SrLaGaO4 (space group Cmcm) by HSE => calculated least direct gap 4.88 eV, calculated band gap with spin-orbit coupling 4.83 eV
CaPbI4 (calcium lead iodide) (space group C2/m, monoclinic) by HSE => calculated least direct gap 3.54 eV
cesium orthoborate (Cs3BO3) (space group R-3c, rhombohedral) by HSE => calculated least direct gap 2.83 eV, calculated band gap with spin-orbit coupling 2.81 eV
NaGeN (space group Pnma, orthorhombic) by HSE => calculated least direct gap 1.90 eV
Mg9Zn2O10(OH)F (space group R-3m, rhombohedral) by HSE => calculated least direct gap 4.38 eV
beryllium fluoride (BeF2) (space group P-1, triclinic) by HSE => calculated least direct gap 10.45 eV
TlRaBiTeO6 (space group F-43m) by HSE => calculated least direct gap 2.74 eV
wurtzite ZnS (space group P63mc) by r2SCANh => calculated least direct gap 3.45 eV, density 4.13 g/cm³, energy above competing phases -618 meV/atom; vs lab value: band gap = 3.91 eV (2H, 2 K, gap at Gamma), density = 4.09 g/cm³ (wurtzite 2H, X-ray density)